formula; case; method; result
aqueous SiH-Si under the dimer of a nine-atom cage cut from Si(100) and capped with H; before any attack on the bond shown by the dash; B3LYP-D4/C-PCM; d(Si–Si) for the bond to the leaving group 2.353 Å
Si(SiH3)2F-SiH3 in water; before any attack on the bond shown by the dash; B3LYP-D4/C-PCM; d(Si–Si) for the bond to the leaving group 2.353 Å
the gas-phase oxidative addition RhCl(CO)2 + Si2H6 → Rh(SiH3)2Cl(CO)2; -; ωB97X-D3(BJ); "distance between the formerly bonded Si atoms in the product 2.83 Å; MBO(Si···Si) in the product, broken bond 0.17; Rh-Si distance in the product (new bond) 2.33 Å; Mayer bond order of the new Rh-Si bond in the product 0.90; Hirshfeld atomic charge q(Rh) in the product 0.18 e"
gaseous Si(SiCl3)Cl; name: chloro(trichlorosilyl)silicon; ωB97X-D3(BJ); "separation between the silicon atoms 2.381 Å; r(Si-Cl) (center to ligand) 2.068 Å; Cl-Si-Si angle (at the central atom) 93 degrees"